B on Si's site next to Sn on Si's site in diamond cubic Si in Fd-3m (charge -1, C3v symmetry, local vibrational mode: the highest of 2, 2-fold degenerate) was studied in r²SCAN, where its harmonic vibrational frequency shift on substituting ¹⁰B for the defect's ¹¹B equals 25.4 cm-1.